Computed values

r2SCAN+D4 gives monoclinic OH2Cl in Cm a ρ of 1.29 g/cm3 and an energy above the lowest-energy combination of other phases of 65 meV per atom.
r2SCAN+rVV10 predicts that hexagonal ThSr2S3 in P63/mmc has a ρ of 5.45 g/cm3, an energy above the lowest-energy combination of other phases of 73 meV per atom and a cohesive energy per atom of 5.52 eV atom⁻¹.
r2SCAN+rVV10 predicts that tetragonal InTlP2 in P-421m has a ρ of 5.97 g/cm3 and a cohesive energy per atom of 3.13 eV atom⁻¹.
r2SCAN+U gives cubic Mn4Ni3CaO12 in Im-3 a ρ of 5.53 g/cm3 and an energy above the lowest-energy combination of other phases of 94 meV per atom.
r2SCAN+U gives cubic strontium manganite (SrMnO3) in Pm-3m a ρ of 5.78 g/cm3.
Measurements on AgGaSe2 (I-42d) find a density of 5.84 g/cm³ (chalcopyrite, X-ray) and a cohesive energy of 3.651 eV per atom (mass spectrometry). GGA-PBE gives chalcopyrite silver gallium selenide a ρ of 5.41 g/cm3 and a cohesive energy per atom of 3.05 eV atom⁻¹.
r2SCAN+rVV10 predicts that Cs2SbBrCl4 in I4mm has a ρ of 3.61 g/cm3, an energy above the lowest-energy combination of other phases of 24 meV per atom and a cohesive energy per atom of 3.06 eV atom⁻¹.
r²SCAN predicts that orthorhombic SnBiTlS4 in Pmma has a ρ of 5.30 g/cm3, an energy above the lowest-energy combination of other phases of 26 meV per atom and a cohesive energy per atom of 3.22 eV atom⁻¹.
GGA-PBE gives CaBrCl in P21/c a ρ of 2.39 g/cm3, an energy above the lowest-energy combination of other phases of 4 meV per atom and a cohesive energy per atom of 3.83 eV atom⁻¹.
In the lab, ZrO2 (phase not stated) shows a cohesive energy of 7.7 eV per atom (heat of atomization, solid oxide). In the lab, ZrO2 (α, P21/c) shows a density of 5.68 g/cm³. GGA-PBE gives monoclinic zirconia (ZrO2) in P21/m a ρ of 5.65 g/cm3, an energy above the lowest-energy combination of other phases of 16 meV per atom and a cohesive energy per atom of 7.55 eV atom⁻¹.
r²SCAN predicts that Cu2ScF7 in I4/mmm has a ρ of 2.73 g/cm3, an energy above the lowest-energy combination of other phases of 171 meV per atom and a cohesive energy per atom of 4.43 eV atom⁻¹.
r²SCAN gives rhombohedral Ti2YCaO6 in R3 (non-spin-polarized) a ρ of 4.37 g/cm3, a cohesive energy per atom of 6.64 eV atom⁻¹ and an electronic DOS g(E_F) of 1.008 per eV per atom.
r²SCAN predicts that orthorhombic Zn2Ni3Mg5 in Cmcm has a ρ of 4.53 g/cm3, an energy above the lowest-energy combination of other phases of 31 meV per atom, a cohesive energy per atom of 2.71 eV atom⁻¹ and an electronic DOS g(E_F) of 0.42 per eV per atom.
In experiments on Al8Mn4U (I4/mmm), the density is 5.6 g/cm³ (ThMn12 type, X-ray density). r²SCAN gives tetragonal Al8Mn4U in I4/mmm a ρ of 5.52 g/cm3, an energy above the lowest-energy combination of other phases of -7 meV per atom, a cohesive energy per atom of 3.93 eV atom⁻¹ and an electronic DOS g(E_F) of 0.44 per eV per atom.
r²SCAN predicts that hexagonal Ga2Ni2VTi in P63/mmc has a ρ of 7.39 g/cm3, an energy above the lowest-energy combination of other phases of 48 meV per atom, a cohesive energy per atom of 4.48 eV atom⁻¹ and an electronic DOS g(E_F) of 0.71 per eV per atom.
r2SCAN+rVV10 gives tetragonal HgTl2GeTe4 in I-42m a ρ of 7.84 g/cm3, an energy above the lowest-energy combination of other phases of -15 meV per atom and a cohesive energy per atom of 2.68 eV atom⁻¹.
r2SCAN+U predicts that monoclinic MnNi3CuO5 in Cm has a ρ of 6.48 g/cm3 and an energy above the lowest-energy combination of other phases of 62 meV per atom.
r2SCAN+rVV10 gives monoclinic NbI2Br2 in C2/m a ρ of 5.17 g/cm3, an energy above the lowest-energy combination of other phases of 56 meV per atom and a cohesive energy per atom of 3.31 eV atom⁻¹.
r2SCAN+U predicts that monoclinic chromium(II,III) fluoride (Cr2F5) in C2/m has a ρ of 2.70 g/cm3 and an energy above the lowest-energy combination of other phases of 52 meV per atom.
In experiments on K2O (Fm-3m), the density is 2.33 g/cm³ (298 K). r2SCAN+U predicts that antifluorite potassium oxide has a ρ of 2.43 g/cm3.
GGA-PBE gives tetragonal IrOs4Ta2HfB2 in P4/mbm a ρ of 18.01 g/cm3, a cohesive energy per atom of 8.05 eV atom⁻¹ and an electronic DOS g(E_F) of 0.25 per eV per atom.
r2SCAN+U+rVV10 gives orthorhombic V2Ag7O2Cl9 in Immm a ρ of 5.16 g/cm3 and an electronic DOS g(E_F) of 0.169 per eV per atom.
r2SCAN+rVV10 gives monoclinic Sc3Cu2CsTe6 in C2/m a ρ of 5.54 g/cm3, an energy above the lowest-energy combination of other phases of -9 meV per atom and a cohesive energy per atom of 4.21 eV atom⁻¹.
Experiment gives Y2O2S (P-3m1) a density of 4.86 g/cm³. r²SCAN predicts that hexagonal yttrium oxysulfide in P-3m1 has a ρ of 4.89 g/cm3 and a cohesive energy per atom of 6.89 eV atom⁻¹.